Simulation summary

Crystal; Symmetry; Functional; Crystallographic density D_x [g/cm^3]; Formation energy with respect to competing phases [meV/atom]; E_coh per atom [eV per atom]
CaSn4Te5; R-3m, no. 166; r2SCAN+rVV10; 5.98; 27; 3.45